Computed values

Sr3Mg4Pt4 (space group Immm) / DFT (r2SCAN) / 5d orbital population per Pt atom (occupied states) 9.5 / Pt 5d-band center vs. E_F (occupied states) -3.00 eV
Hf₂VZn (space group P4/mmm) / DFT (r2SCAN) / V-projected spin moment magnitude from a calculation with spin-orbit coupling 2.26 μ_B
SrMgRh (space group P4/nmm) / DFT (r2SCAN) / calculated band gap E_g 0.00 eV
Y₂Sn₅ (space group Pmmn) / DFT (r2SCAN) / interband imaginary permittivity ε″ at 3 eV 15 / interband imaginary permittivity ε″ at 5 eV 7.0
BaCu₂Au₉ (space group I4₁/amd) / DFT (r2SCAN) / Drude plasma frequency 4.32 eV / RMS Fermi velocity 6.86 ×10⁵ m/s / figure of merit ρ_0λ 19.3 ×10⁻¹⁶ Ω m² / lowest Drude plasma frequency 4.04 eV / ħω_p (max) 4.82 eV / ρλ product along the best axis 15.8 ×10⁻¹⁶ Ω m²
Rh₆Ga₅Ge (space group Cmmm) / DFT (r2SCAN) / E_f -0.65 eV per atom
CsK3Tl2Cl6 (space group C2/m) / r²SCAN+rVV10 / energy above the hull (EAH) 29 meV atom⁻¹ / cohesive energy E_c 3.25 eV per atom / ρ_calc 3.69 g cm⁻³ / ΔE_f with SOC -1.881 eV per atom
Cu₃Mn₃S₈ (space group R3̄m) / DFT (r2SCAN) / main component V_zz of the EFG tensor at Mn 1.64 ×10²¹ V/m² / electric field gradient asymmetry η at the manganese nucleus 0.57 / magnitude of the Mn quadrupole coupling constant 13.1 MHz / highest ν_NQR(Mn) 3.72 MHz
Ni5Te (space group P-62m) / DFT (r2SCAN) / highest spin moment in any atom-centred sphere 0.42 μ_B
Cs₃EuSb₂O₆ (space group P3̄m1) / DFT (r2SCAN) / m*_DOS (electrons) 5.3 mₑ / CB effective density of states at 300 K 3.1e+20 per cm³ / E(next same-spin CB) − E(lowest CB) 2.83 eV / exchange splitting between the conduction band minima of the two spin channels 2.82 eV / hole effective mass 3.6 mₑ / valence band DOS mass 5.8 mₑ
Pt3Ga4 (space group C2/m) / DFT (r2SCAN) / reflectivity at 450 nm 56 % / reflectivity at 550 nm 52 % / reflectivity at 633 nm 52 % / reflectivity at 650 nm 51 %
Mn₂Ti₃Nb(PO₄)₆ (space group R3) / r²SCAN+U / ΔE to next VB (same spin) 0.02 eV
Eu₂AsI (space group R3̄m) / r²SCAN+rVV10 / average Eu Bader charge 1.36 e / average As Bader charge -1.87 e / average I Bader charge -0.85 e
Cs₂Fe(SO₄)₂·6H₂O (space group P2₁/c) / r²SCAN+U / main component V_zz of the EFG tensor at Cs -2.93 ×10²¹ V/m² / electric field gradient asymmetry η at the cesium nucleus 0.77 / magnitude of the Cs quadrupole coupling constant 0.243 MHz / highest ν_NQR(Cs) 0.049 MHz / main component V_zz of the EFG tensor at Fe 18.0 ×10²¹ V/m² / electric field gradient asymmetry η at the iron nucleus 0.32
Ti₂NbCu₂Zn₂ (space group C2/m) / DFT (r2SCAN) / average Ti Bader charge 1.13 e / average Nb Bader charge 0.28 e / average Cu Bader charge -0.73 e / average Zn Bader charge -0.54 e
Sr4Nb3O10 (space group I4/mmm) / DFT (r2SCAN) / rigidity modulus 77.8 GPa / Young's modulus (Y) 202 GPa / transverse contraction ratio 0.30 / ρ_calc 5.61 g cm⁻³ / hydrostatic bulk modulus 164 GPa / universal elastic anisotropy index 0.49
Sc₂AuGe (space group P2₁/m) / DFT (r2SCAN) / C46 -2.6 GPa
Cs₃Bi₂Br₆Cl₃ (space group P3̄m1) / r²SCAN+rVV10 / main component V_zz of the EFG tensor at Bi -3.24 ×10²¹ V/m² / electric field gradient asymmetry η at the bismuth nucleus 0.00 / magnitude of the Bi quadrupole coupling constant 33.1 MHz / highest ν_NQR(Bi) 5.51 MHz / main component V_zz of the EFG tensor at Br 26.6 ×10²¹ V/m² / electric field gradient asymmetry η at the bromine nucleus 0.00
EuBeH₄ (space group Pnma) / DFT (r2SCAN) / 5d orbital population per Eu atom (occupied states) 1.3 / occupied Eu 5d band centre relative to the VBM -5.27 eV / 4f orbital population per Eu atom (occupied states) 6.9 / occupied Eu 4f band centre relative to the VBM -0.20 eV / 1s orbital population per H atom (occupied states) 1.1 / occupied H 1s band centre relative to the VBM -5.30 eV
Y₅Ir₄Cu (space group P4/mmm) / DFT (r2SCAN) / magnetic moment per atom 0.00 μB per atom
Cr₅P₃ (space group P6₃/mcm) / DFT (r2SCAN) / 3d orbital population per Cr atom (occupied states) 5.3 / Cr 3d-band center vs. E_F (occupied states) -2.54 eV / 3p orbital population per P atom (occupied states) 3.6 / P 3p-band center vs. E_F (occupied states) -5.63 eV
Cs₂DyLuS₄ (space group P3̄m1) / r²SCAN+rVV10 shifted to the HSE06 gap (remark: 4f levels left out) / photon energy hν at the 1 per micron onset of direct absorption 3.77 eV / calculated absorption onset relative to the band gap 0.74 eV / photon energy hν at the 10 per micron onset of direct absorption 3.91 eV / coefficient of direct absorption for 589 nm light 0.00 per μm / photovoltaic efficiency limit of a 0.5 μm film from direct optical transitions 0.3 %
LaSc2Ir2 (space group I4/mmm) / DFT (r2SCAN) (remark: elastically unstable) / ρ_calc 9.25 g cm⁻³
Ti2NbIn (space group P4/mmm) / DFT (r2SCAN) / closest Ti–Nb contact distance 2.80 Å / closest Ti–In contact distance 2.96 Å
Fe₂HfSb (space group P6₃/mmc), recoil-free γ-ray resonance absorption by antimony-121 / DFT (r2SCAN) / isomeric shift of Sb referred to InSb 2.90 mm/s / quadrupole coupling eQV_zz at the Sb site -2.52 mm/s / main component V_zz of the EFG tensor at Sb 5.76 ×10²¹ V/m² / electric field gradient asymmetry η at the antimony nucleus 0.17
Bi₃InSe₆ (space group P2₁/m) / r²SCAN+rVV10 / calculated SOC-corrected minimum direct gap 0.63 eV
LaMg₅Ga₃ (space group Cmcm) / DFT (r2SCAN) / ρλ along the worst axis 32.1 ×10⁻¹⁶ Ω m²
BaLa₂Zn₆ (space group P6/mmm) / DFT (r2SCAN) / 5p orbital population per Ba atom (occupied states) 6.0 / Ba 5p-band center vs. E_F (occupied states) -13.60 eV / 5d orbital population per La atom (occupied states) 2.8 / La 5d-band center vs. E_F (occupied states) -1.76 eV / 4f orbital population per La atom (occupied states) 0.2 / La 4f-band center vs. E_F (occupied states) -1.05 eV
AgPS2 (space group C2/c) / r²SCAN shifted to the HSE06 gap / calculated absorption onset relative to the band gap 0.25 eV / photon energy hν at the 10 per micron onset of direct absorption 2.86 eV / coefficient of direct absorption for 589 nm light 0.00 per μm / photovoltaic efficiency limit of a 0.5 μm film from direct optical transitions 9.4 %
Fr₂LiMoBr₆ (space group Fm3̄m) / r²SCAN+U+rVV10 / average QTAIM atomic volume of Fr 39.9 Å³ / average QTAIM atomic volume of Li 4.1 Å³ / average QTAIM atomic volume of Mo 15.3 Å³ / average QTAIM atomic volume of Br 35.8 Å³
Sr2Ir4Ge3As (space group P-4m2) / DFT (r2SCAN) / ρλ along the worst axis 64.5 ×10⁻¹⁶ Ω m²
CaU2Si2O10(OH)2·5H2O (space group P21) / DFT (r2SCAN) / effective mass of holes in the b direction 0.45 mₑ / m_h* (∥ a) 2.0 mₑ